Compound, Space group, System, Method, Remark, Result
Cd2SnSiAs4, No. 82, Te atom occupying an As lattice site, a hydrogen-like model (on r2SCAN+rVV10's band mass), a hydrogen-like estimate, "defect's donor level by HSE06, below the conduction-band bottom 0.00 eV; defect's deepest level by HSE06, from the nearer band edge 0.00 eV"
CsCO2N5, C2/c, -, DFT (r2SCAN), -, bulk modulus 15 GPa